ωB97M-V//ωB97X-D3(BJ) run on gas-phase dissociative ionization e⁻ + isoprene → CH3CCH2⁺ + C2H3 + 2 e⁻, parent molecule: 2-methyl-1,3-butadiene finished: Eth (thermochemical, 0 K) = 12.12 eV
CCSD(T)//ωB97X-D3(BJ) run on gas-phase dissociative electron attachment e⁻ + SiF3(OMe) → SiF3⁻ + OCH3 (remark: not checked against measurements) finished: Eth (thermochemical, 0 K) = 3.10 eV
r2SCAN-D4//ωB97X-D3(BJ) run on gas-phase dissociative ionization e⁻ + CoMe(CO)2 → Co(CO)2 + CH3⁺ + 2 e⁻ (remark: not checked against measurements; the double hybrid and the other functionals disagree) finished: Eth (thermochemical, 0 K) = 11.94 eV
r2SCAN-D4//ωB97X-D3(BJ) run on gas-phase dissociative ionization e⁻ + In(hmds) → In⁺ + hmds + 2 e⁻, hmds: bis(trimethylsilyl)amido (remark: not checked against measurements) finished: Eth (thermochemical, 0 K) = 9.27 eV
ωB97M-V//ωB97X-D3(BJ) run on the gas-phase ion-pair formation e⁻ + Rh(SiH3)(CO)4 → Rh(SiH3)(CO)3⁻ + CO⁺ + e⁻ (remark: not checked against measurements) finished: Eth (thermochemical, 0 K) = 13.40 eV
ωB97M-V//ωB97X-D3(BJ) run on gas-phase dissociative ionization e⁻ + GeCl2(NHMe2) → GeCl(NHMe2)⁺ + Cl + 2 e⁻ (remark: not checked against measurements) finished: Eth (thermochemical, 0 K) = 10.21 eV
r2SCAN-D4//ωB97X-D3(BJ) run on gas-phase EI fragmentation MoCl5(SH) + e⁻ → [MoCl4(SH)]⁺ (ion–neutral complex) + Cl + 2e⁻ (remark: not checked against measurements) finished: Eth (thermochemical, 0 K) = 9.54 eV
r2SCAN-D4//ωB97X-D3(BJ) run on the gas-phase dissociative ionization e⁻ + TeOF3 → TeF3 + O⁺ + 2 e⁻ (remark: not checked against measurements) finished: Eth (thermochemical, 0 K) = 16.83 eV
ωB97M-V//ωB97X-D3(BJ) run on the gas-phase dissociative electron attachment e⁻ + Si(OMe)3(OiPr) → Si(OMe)3 + OiPr⁻ (remark: not checked against measurements) finished: Eth (thermochemical, 0 K) = 3.74 eV
PBE0-D3(BJ)//ωB97X-D3(BJ) run on gas-phase dissociative ionization e⁻ + Fe(acac)2 → Fe(acac) + acac⁺ (rearranged) + 2 e⁻, acac: acetylacetonato (remark: not checked against measurements; a ground state's spin is unsure) finished: Eth (thermochemical, 0 K) = 13.16 eV
r2SCAN-D4//ωB97X-D3(BJ) run on Mo(CO)2⁻ formation from gaseous Mo(CO)2(NH3) by electron-induced dipolar dissociation with loss of NH3⁺ (remark: not checked against measurements; a ground state's spin is unsure) finished: Eth (thermochemical, 0 K) = 9.76 eV
r2SCAN-D4//ωB97X-D3(BJ) run on the gas-phase dissociative ionization e⁻ + GeHI → GeH + I⁺ + 2 e⁻ (remark: not checked against measurements) finished: Eth (thermochemical, 0 K) = 13.26 eV
r2SCAN-D4//ωB97X-D3(BJ) run on gas-phase dissociative electron attachment e⁻ + Hacnac → acnac + H⁻, parent molecule: 4-methylamino-3-penten-2-one, acnac: the neutral radical of the 4-methylamino-3-penten-2-onato ligand (remark: not checked against measurements) finished: Eth (thermochemical, 0 K) = 3.28 eV
PBE0-D3(BJ)//ωB97X-D3(BJ) run on the gas-phase ion-pair formation e⁻ + CHF2Br → CHF2⁺ + Br⁻ + e⁻ (remark: not checked against measurements) finished: Eth (thermochemical, 0 K) = 8.43 eV
B2GP-PLYP-D3(BJ)//ωB97X-D3(BJ) run on ionizing electron collision that splits a free VI molecule to give I + V⁺ + 2e (remark: not checked against measurements; includes a large, rough spin-orbit shift) finished: Eth (thermochemical, 0 K) = 9.59 eV
PBE0-D3(BJ)//ωB97X-D3(BJ) run on gas-phase dissociative electron attachment e⁻ + Rh(dmae) → Rh + dmae⁻, dmae: 2-dimethylaminoethoxo (remark: not checked against measurements; a ground state's spin is unsure; an atom's spin-orbit lowering may be too small) finished: Eth (thermochemical, 0 K) = 1.42 eV
B2GP-PLYP-D3(BJ)//ωB97X-D3(BJ) run on dissociative attachment process e + WO2F → O⁻ + WOF in the gas phase (remark: not checked against measurements) finished: Eth (thermochemical, 0 K) = 5.95 eV
PBE0-D3(BJ)//ωB97X-D3(BJ) run on gas-phase ion-pair formation e⁻ + Ta(NEt2)2 → Ta(NEt2)⁻ + NEt2⁺ (rearranged) + e⁻ (remark: not checked against measurements) finished: Eth (thermochemical, 0 K) = 8.79 eV
ωB97M-V//ωB97X-D3(BJ) run on the gas-phase dissociative ionization e⁻ + TeMe(SH) → Te(SH) + CH3⁺ + 2 e⁻ (remark: not checked against measurements) finished: Eth (thermochemical, 0 K) = 11.91 eV
B2GP-PLYP-D3(BJ)//ωB97X-D3(BJ) run on gas-phase dissociative ionization e⁻ + GaMe2(O2CH) → GaMe(O2CH)⁺ + CH3 + 2 e⁻ (remark: not checked against measurements) finished: Eth (thermochemical, 0 K) = 9.95 eV
r2SCAN-D4//ωB97X-D3(BJ) run on electron-induced heterolytic cleavage CrO2Cl2 → CrOCl2⁺ + O⁻ in the gas phase (remark: not checked against measurements; the double hybrid and the other functionals disagree) finished: Eth (thermochemical, 0 K) = 13.23 eV
B2GP-PLYP-D3(BJ)//ωB97X-D3(BJ) run on CoCl(C2H4)⁺ formation from gas-phase CoCl2(C2H4) (e⁻ + CoCl2(C2H4) → CoCl(C2H4)⁺ + Cl + 2e⁻) (remark: not checked against measurements) finished: Eth (thermochemical, 0 K) = 11.14 eV
r2SCAN-D4//ωB97X-D3(BJ) run on gas-phase ion-pair formation e⁻ + Ti(C5Me5)(OMe) → Ti(OMe)⁺ + C5Me5⁻ + e⁻ (remark: not checked against measurements) finished: Eth (thermochemical, 0 K) = 9.06 eV
r2SCAN-D4//ωB97X-D3(BJ) run on gas-phase dissociative electron attachment e⁻ + ZnMe(GeH3) → Zn(GeH3) + CH3⁻ (remark: not checked against measurements) finished: Eth (thermochemical, 0 K) = 2.92 eV
ωB97M-V//ωB97X-D3(BJ) run on gas-phase dissociative ionization e⁻ + AlCl2(NHtBu) → AlCl2⁺ + NHtBu + 2 e⁻ (remark: not checked against measurements) finished: Eth (thermochemical, 0 K) = 12.10 eV
ωB97M-V//ωB97X-D3(BJ) run on dissociative ionization of gas-phase (CF3)2C=CH2 by electron impact to give F⁺ + CF3C(CF2)CH2 + 2e⁻, parent molecule: hexafluoroisobutene finished: Eth (thermochemical, 0 K) = 22.30 eV
PBE0-D3(BJ)//ωB97X-D3(BJ) run on fragmentation of an isolated CF3OH molecule into CF3⁻ and OH upon electron attachment, parent molecule: trifluoromethanol (remark: not checked against measurements) finished: Eth (thermochemical, 0 K) = 3.22 eV
ωB97M-V//ωB97X-D3(BJ) run on dissociative ionization of gaseous BHF into BF + H⁺ + 2 e⁻ by electron impact (remark: not checked against measurements) finished: Eth (thermochemical, 0 K) = 15.39 eV
ωB97M-V//ωB97X-D3(BJ) run on gas-phase electron-impact dissociative ionization e + ZnCl(NiPr2) → ZnCl⁺ + NiPr2 + 2e (remark: not checked against measurements) finished: Eth (thermochemical, 0 K) = 11.90 eV
ωB97M-V//ωB97X-D3(BJ) run on the gas-phase dissociative electron attachment e⁻ + MoHF2 → MoHF⁻ + F (remark: not checked against measurements) finished: Eth (thermochemical, 0 K) = 4.16 eV
r2SCAN-D4//ωB97X-D3(BJ) run on gas-phase dissociative electron attachment e⁻ + nPrCOOH → CH2C(O)OH + C2H5⁻, parent molecule: butyric acid (remark: not checked against measurements) finished: Eth (thermochemical, 0 K) = 3.65 eV
CCSD(T)//ωB97X-D3(BJ) run on gas-phase reaction e + HfO(OH) → OH⁺ + HfO + 2e (remark: not checked against measurements) finished: Eth (thermochemical, 0 K) = 17.51 eV